compound, symmetry, system, theory, remark, result
tetragonal CaZrCo2, P4/mmm, in the CaZrIr2 lattice, rSCAN, doubtful, mean Fermi velocity 3.168 10⁵ m/s
tetragonal Hf2ZrRh, P4/mmm, -, r2SCAN, doubtful, mean Fermi velocity 3.191 10⁵ m/s
trigonal CV2, P-3m1, -, LDA, doubtful, mean Fermi velocity 2.111 10⁵ m/s
hexagonal titanium, P6/mmm, "uniaxial strain ∥ [1-100]: +2.4%, transverse dimensions constant", vdW-DF-cx, -, mean Fermi velocity 2.037 10⁵ m/s
TaMoW2, Fm-3m, -, PBEsol, doubtful, mean Fermi velocity 8.060 10⁵ m/s
tetragonal Pd2PtSn, P4/mmm, "-4.5% (001) biaxial strain, out-of-plane dimension fixed", LAK, -, "mean Fermi velocity 2.564 10⁵ m/s; energy relative to the unstrained cell 86.16 meV/atom; mean in-plane stress, positive in tension -20.14 GPa"
orthorhombic WPt, Pmma, -, sX-LDA, -, mean Fermi velocity 5.494 10⁵ m/s
tetragonal MgScGe2, P4/mmm, -, r2SCAN+D3(BJ)-ATM, doubtful, mean Fermi velocity 7.059 10⁵ m/s
tetragonal Sr2Sc, I4/mmm, -, OFR2, -, mean Fermi velocity 1.371 10⁵ m/s
cubic IrCu3, Pm-3m, -, r2SCAN, -, "mean Fermi velocity 3.836 10⁵ m/s; Drude plasma energy (mean over directions) 5.265 eV; resistivity times mean free path, ρλ (mean over directions) 8.413 10⁻¹⁶ Ω m²"
trigonal RuAl3, P-3m1, -, PBEsol, doubtful, mean Fermi velocity 5.576 10⁵ m/s
cubic ZrPdAuSn, F-43m, in the ZrPdCuSn lattice, AM05, doubtful, mean Fermi velocity 6.557 10⁵ m/s
orthorhombic BaAl3, Pmmm, -, PBEsol+D3(BJ), doubtful, mean Fermi velocity 7.681 10⁵ m/s
tetragonal SrHfAu2, P4/mmm, in the SrHfPd2 lattice, OFR2, doubtful, mean Fermi velocity 4.034 10⁵ m/s
1T-palladium diselenide, -, -, r2SCAN, doubtful, mean Fermi velocity 4.972 10⁵ m/s
rhombohedral La2IrNi, R3m, -, r2SCAN+rVV10, doubtful, mean Fermi velocity 2.553 10⁵ m/s
rhombohedral BaCuGe2, R-3m, in the BaPdGe2 lattice, MS2, -, mean Fermi velocity 5.660 10⁵ m/s
PtCoO2 delafossite, -, "+3% (10-10) biaxial strain, out-of-plane dimension fixed", r2SCAN+SOC, -, "mean Fermi velocity 5.871 10⁵ m/s; energy relative to the unstrained cell 36.71 meV/atom; mean in-plane stress, positive in tension 17.75 GPa"
tetragonal ZrSe, P4/nmm, -, LDA, doubtful, mean Fermi velocity 3.366 10⁵ m/s
tetragonal NiAu3, P4/mmm, -, revTPSS, doubtful, mean Fermi velocity 4.404 10⁵ m/s
tetragonal In3Ge, I4/mmm, in the In3Sn lattice, optB88-vdW, -, mean Fermi velocity 9.142 10⁵ m/s
tetragonal Y2PdAg, P4/mmm, -, optB88-vdW, doubtful, mean Fermi velocity 4.591 10⁵ m/s
Ca2AgZn, P4/mmm, -, LDA, doubtful, mean Fermi velocity 5.105 10⁵ m/s
Ba3Y, P-6m2, -, r2SCAN, doubtful, mean Fermi velocity 1.671 10⁵ m/s
VAgSi2, P4/mmm, -, AM05, doubtful, mean Fermi velocity 3.364 10⁵ m/s
rhombohedral Cu2AgB, R3m, -, PBEsol, doubtful, mean Fermi velocity 5.616 10⁵ m/s
monoclinic MoAu, P21/m, -, AM05, -, mean Fermi velocity 5.876 10⁵ m/s
AgIn, P4/nmm, -, HSE03+SOC, doubtful, mean Fermi velocity 10.40 10⁵ m/s
cubic Ti3Ge, Pm-3m, -, PBEsol, doubtful, mean Fermi velocity 2.211 10⁵ m/s
L12 Pt3Ag, Pm-3m, -, BEEF-vdW, doubtful, mean Fermi velocity 3.656 10⁵ m/s
L12 trititanium aluminide, -, -, WC, doubtful, mean Fermi velocity 1.698 10⁵ m/s
tetragonal Sc2RuNi, P4/mmm, pressure: 5 GPa, WC, doubtful, mean Fermi velocity 3.884 10⁵ m/s